Simulation summary

Within DFT-PBEsol, Ga2AlPSb2 [P3m1] is found to have a density of states within about 0.2 eV of the Fermi level of 0.047 states/eV per atom. Within DFT (r2SCAN), tetragonal La2Ru2GeSi [P4mm] (at 8 GPa) is found to have a density of states within about 0.2 eV of the Fermi level of 0.726 states/eV per atom. monoclinic WAs2 (tungsten diarsenide) [C2/m] (+2.4% biaxial strain in the (010) plane) was studied in r2SCAN+SOC, where its density of states within about 0.2 eV of the Fermi level equals 0.373 states/eV per atom. trigonal In3TeSeS [P3m1] was studied in DFT-PBEsol (remark: doubtful), where its density of states within about 0.2 eV of the Fermi level equals 0.432 states/eV per atom.